## KSbSe2 (C2/c)
r²SCAN+rVV10 results
net magnetization: 0.00 μB per atom

## hexagonal CuZn₃ (P6₃/mmc, No. 194)
DFT-PBEsol results
electrical resistivity anisotropy ratio (max/min): 1.05
ρ_ph(300 K) along the most conductive axis: 3.49 μΩ-cm
line resistivity at 8 nm linewidth and 300 K (square cross-section): 11.3 μΩ-cm
Drude relaxation time at room temperature: 16.1 fs
ħω_p (PBEsol): 9.20 eV
phonon contribution to the electrical resistivity at 77 K (Ziman formula): 0.60 μΩ-cm